Computed values

When the oxygen-hafnium pair (O(i)–Hf(Si)) in alpha-quartz silica (space group P3221) (in its lowest form at each charge) is calculated with DD-r2SCAN (remark: depends on the cell's size; not checked against measurements), the relaxation volume (charge -2, Fermi level at the valence band top) is 46.9 Å³, the relaxation volume (charge -2, Fermi level at the conduction band bottom) is 5.6 Å³, the slope of the formation energy with tensile biaxial strain in the (001) plane (charge -2, Fermi level at the valence band top) is -268 meV/%, the slope of the formation energy with tensile strain under uniaxial stress along [100] (charge -2, Fermi level at the valence band top, minimum over orientations) is -132 meV/% and the slope of the formation energy with tensile strain under uniaxial stress along [100] (charge -2, Fermi level at the valence band top, maximum over orientations) is -94 meV/%.
We ran HSE on the tin-cadmium pair (SnIn–CdIn) in indium phosphide (InP) (in its lowest form at each charge) and found that its relaxation volume (charge 0) is 0.0 Å³, its slope of the formation energy with tensile biaxial strain in the (001) plane (charge 0, minimum over orientations) is -2 meV/%, its slope of the formation energy with tensile biaxial strain in the (001) plane (charge 0, maximum over orientations) is 1 meV/%, its slope of the formation energy with tensile strain under uniaxial stress along [110] (charge 0, minimum over orientations) is -1 meV/% and its slope of the formation energy with tensile strain under uniaxial stress along [110] (charge 0, maximum over orientations) is 1 meV/%.
When the vacancy-lithium pair (VSe–LiZn) in zinc selenide (ZnSe) (in its lowest form at each charge) is calculated with DD-r2SCAN (remark: not checked against measurements), the relaxation volume (charge +1, Fermi level at the valence band top) is 17.5 Å³, the relaxation volume (charge +1, Fermi level at the conduction band bottom) is 28.7 Å³, the slope of the formation energy with tensile biaxial strain in the (001) plane (charge +1, Fermi level at the valence band top) is -60 meV/%, the slope of the formation energy with tensile strain under uniaxial stress along [110] (charge +1, Fermi level at the valence band top, minimum over orientations) is -39 meV/% and the slope of the formation energy with tensile strain under uniaxial stress along [110] (charge +1, Fermi level at the valence band top, maximum over orientations) is -22 meV/%.
We ran r²SCAN on the scandium-scandium pair (ScHf–ScHf) in monoclinic hafnium oxide (space group P21/c) (in its lowest form at each charge) (remark: the pair may not be bound; not checked against measurements) and found that its relaxation volume (charge -2, Fermi level at the valence band top) is 2.8 Å³, its relaxation volume (charge -2, Fermi level at the conduction band bottom) is 1.1 Å³, its slope of the formation energy with tensile biaxial strain in the (001) plane (charge -2, Fermi level at the valence band top) is -71 meV/% and its slope of the formation energy with tensile strain under uniaxial stress along [100] (charge -2, Fermi level at the valence band top) is -91 meV/%.
When the hydrogen-zinc pair (H(i)–Zn(Si)) in silicon (Si) (in its lowest form at each charge) is calculated with HSE, the relaxation volume (charge -1, Fermi level at the valence band top) is 9.9 Å³, the relaxation volume (charge -1, Fermi level at the conduction band bottom) is 12.7 Å³, the slope of the formation energy with tensile biaxial strain in the (001) plane (charge -1, Fermi level at the valence band top, minimum over orientations) is -82 meV/%, the slope of the formation energy with tensile biaxial strain in the (001) plane (charge -1, Fermi level at the valence band top, maximum over orientations) is -64 meV/%, the slope of the formation energy with tensile strain under uniaxial stress along [110] (charge -1, Fermi level at the valence band top, minimum over orientations) is -45 meV/% and the slope of the formation energy with tensile strain under uniaxial stress along [110] (charge -1, Fermi level at the valence band top, maximum over orientations) is -23 meV/%.
When interstitial helium (He(i)) in tantalum (Ta) (space group P42/mnm) (most stable site, He next to 4 Ta) is calculated with r²SCAN (remark: rough, from a coarse k-mesh), the relaxation volume is 5.4 Å³.
When C at a vacancy trap on the Pd sublattice of palladium silicide (Pd2Si) (space group P-62m) (the lowest of the inequivalent Pd sites, C next to 2 Si and 2 Pd) is calculated with r²SCAN (remark: rough, from a coarse k-mesh), the relaxation volume is 3.7 Å³.
When the fluorine-beryllium pair (FC–BeSi) in 4H-silicon carbide (in its lowest form at each charge) is calculated with HSE (remark: not checked against measurements), the relaxation volume (charge +1, Fermi level at the valence band top) is 1.6 Å³, the relaxation volume (charge +1, Fermi level at the conduction band bottom) is 1.9 Å³, the slope of the formation energy with tensile biaxial strain in the (001) plane (charge +1, Fermi level at the valence band top) is -62 meV/%, the slope of the formation energy with tensile strain under uniaxial stress along [100] (charge +1, Fermi level at the valence band top, minimum over orientations) is -40 meV/% and the slope of the formation energy with tensile strain under uniaxial stress along [100] (charge +1, Fermi level at the valence band top, maximum over orientations) is 6 meV/%.
We ran r²SCAN on the zirconium-strontium pair (ZrLa–SrLa) in hexagonal lanthanum oxide (space group P-3m1) (in its lowest form at each charge) (remark: not checked against measurements) and found that its relaxation volume (charge 0) is -6.1 Å³, its slope of the formation energy with tensile biaxial strain in the (001) plane (charge 0) is 97 meV/%, its slope of the formation energy with tensile strain under uniaxial stress along [100] (charge 0, minimum over orientations) is -18 meV/% and its slope of the formation energy with tensile strain under uniaxial stress along [100] (charge 0, maximum over orientations) is 37 meV/%.
We ran DD-r2SCAN on Ag on Zn's site next to interstitial H in zinc-blende ZnS (space group F-43m) (in its lowest form at each charge) (remark: not checked against measurements) and found that its relaxation volume (charge 0) is 15.6 Å³, its slope of the formation energy with tensile biaxial strain in the (001) plane (charge 0) is -62 meV/%, its slope of the formation energy with tensile strain under uniaxial stress along [110] (charge 0, minimum over orientations) is -36 meV/% and its slope of the formation energy with tensile strain under uniaxial stress along [110] (charge 0, maximum over orientations) is -28 meV/%.
When the vacancy-tin pair (VIn–SnIn) in CuAu-I ordered In0.5Ga0.5As (an ordered alloy, in its lowest form at each charge) is calculated with r²SCAN (remark: not checked against measurements), the relaxation volume (charge -2, Fermi level at the valence band top) is -26.1 Å³, the relaxation volume (charge -2, Fermi level at the conduction band bottom) is -56.9 Å³, the slope of the formation energy with tensile biaxial strain in the (001) plane (charge -2, Fermi level at the valence band top) is 191 meV/%, the slope of the formation energy with tensile strain under uniaxial stress along [100] of the tetragonal cell (charge -2, Fermi level at the valence band top, minimum over orientations) is 93 meV/% and the slope of the formation energy with tensile strain under uniaxial stress along [100] of the tetragonal cell (charge -2, Fermi level at the valence band top, maximum over orientations) is 95 meV/%.
We ran r²SCAN on the yttrium-nitrogen pair (YHf–NO) in ordered Hf0.5Zr0.5O2 (space group Pc) (an ordered alloy, in its lowest form at each charge) (remark: not checked against measurements) and found that its relaxation volume (charge +3, Fermi level at the valence band top) is 14.8 Å³ and its relaxation volume (charge +3, Fermi level at the conduction band bottom) is 21.0 Å³.